First-principles data

crystal	space group	functional	result
TaVMoFe	F-43m	r2SCAN	mean Ta Bader volume 15.3 Å3; mean V Bader volume 10.8 Å3; mean Mo Bader volume 18.1 Å3; mean Fe Bader volume 14.2 Å3
Y3Pt2AuZn3	P-62m	r2SCAN	mean Y Bader volume 15.0 Å3; mean Pt Bader volume 28.3 Å3; mean Au Bader volume 25.8 Å3; mean Zn Bader volume 16.9 Å3